{"compound": "ZnCd3S3Se", "space_group": "R3m", "system": "(10-10) biaxial strain, ε = +0.8%", "method": "Stillinger-Weber (force field)", "strain energy per atom [meV atom⁻¹]": 1.243, "mean in-plane stress σ_∥ (positive = tensile) [GPa]": 1.027}
{"compound": "Sn2NiCuAg4", "space_group": "Pm", "system": "(001) biaxial strain, ε = -3.6%", "method": "MACE-MPA-0 (machine-learned potential)", "strain energy per atom [meV atom⁻¹]": 9.584, "mean in-plane stress σ_∥ (positive = tensile) [GPa]": -1.958}
{"compound": "Zn2SnGeN4", "space_group": "Pc", "system": "+2% uniaxial strain along [100]", "method": "PET-OMat-S (machine-learned potential)", "strain energy per atom [meV atom⁻¹]": 4.014, "uniaxial stress (tension positive) [GPa]": 4.989}
{"compound": "SrMg2CO", "space_group": "P3m1", "system": "-2.4% biaxial strain in the (10-10) plane", "method": "SevenNet-0 (machine-learned potential)", "strain energy per atom [meV atom⁻¹]": 6.028, "mean in-plane stress σ_∥ (positive = tensile) [GPa]": -2.617}
{"compound": "AlGaAu", "space_group": "F-43m", "system": "(001) biaxial strain, ε = +3%", "method": "SevenNet-0 (machine-learned potential)", "strain energy per atom [meV atom⁻¹]": 4.078, "mean in-plane stress σ_∥ (positive = tensile) [GPa]": 1.367}
{"compound": "Ni6FeMn", "space_group": "Fm-3m", "system": "(001) biaxial strain, ε = -0.75%", "method": "MACE-MPA-0 (machine-learned potential)", "strain energy per atom [meV atom⁻¹]": 1.232, "mean in-plane stress σ_∥ (positive = tensile) [GPa]": -2.380}
{"compound": "NbRuO4", "space_group": "Cmmm", "system": "+1.5% [100]/[010] shear strain", "method": "MACE-MPA-0 (machine-learned potential)", "strain energy per atom [meV atom⁻¹]": 0.226, "tangential stress [GPa]": 0.420}
{"compound": "AgAuPt2", "space_group": "P2/m", "system": "+1.5% biaxial strain parallel to (001), zero out-of-plane strain", "method": "EAM (force field)", "strain energy per atom [meV atom⁻¹]": 9.772, "mean in-plane stress σ_∥ (positive = tensile) [GPa]": 6.309}
{"compound": "SnSiO4", "space_group": "Cc", "system": "ε_[100] = -1%, uniaxial", "method": "PBE", "strain energy per atom [meV atom⁻¹]": 0.206, "uniaxial stress (tension positive) [GPa]": -0.276}
{"compound": "T′-La2CuO4", "space_group": "I4/mmm", "system": "+1% uniaxial strain along [100]", "method": "PET-OMAD-S (machine-learned potential)", "strain energy per atom [meV atom⁻¹]": 0.983, "uniaxial stress (tension positive) [GPa]": 2.183}
{"compound": "tungsten disulfide", "space_group": "P6_3/mmc", "system": "(0001) biaxial strain, ε = +3%", "method": "SevenNet-l3i5+D3(BJ) (machine-learned potential)", "strain energy per atom [meV atom⁻¹]": 26.67, "mean in-plane stress σ_∥ (positive = tensile) [GPa]": 7.769}
{"compound": "Ti2ZrHfSe8", "space_group": "Pmm2", "system": "(001) biaxial strain, ε = +1%", "method": "CHGNet 0.3.0 (machine-learned potential)", "strain energy per atom [meV atom⁻¹]": 1.728, "mean in-plane stress σ_∥ (positive = tensile) [GPa]": 1.047}